Computed values

ZnN₂H₄Te (P2₁, #4) | HSE06 | calculated Eg (direct): 3.34 eV
La3Mg7In4 (Immm), (121) surface | r2SCAN+rVV10 | work function Φ: 3.73 eV
GaTi₃C (Cmcm, #63) | Meep, on r2SCAN | wire grid polarizer contrast ratio at 193 nm: 22.4 dB | 193 nm transmittance as a wire-grid polarizer: 33 %
Mg₄Te₃S (P4̄m2, #115) | r2SCAN+rVV10 | largest eigenvalue of κ_lat (r2SCAN, phonon BTE, T = 300 K): 8.76 W m⁻¹ K⁻¹
TiScGe₄ (Amm2, #38) | r2SCAN | net magnetic moment μ: 0.00 μB/atom
ikunolite (Bi₄S₃) | r2SCAN+rVV10 | phonon mean free path at 50% cumulative lattice thermal conductivity at 300 K (BTE, r2SCAN): 13.7 nm | Γ_4ph/Γ_total of heat-carrying phonons at 300 K (r2SCAN, BTE): 14.0 %
RhBa₃O₅ (011) surface (Immm, #71) | r2SCAN | surface energy per unit area: 0.70 J m-2
AlZn₇Pr₂ (P4̄m2, #115), gap: HSE06, wavelength: 365, period: 100, width: 30, height: 150 | PBEsol, with independent particles | refractive index n of the film at 365 nm: 2.70 | thin-film extinction coefficient (k) at λ = 365 nm: 2.94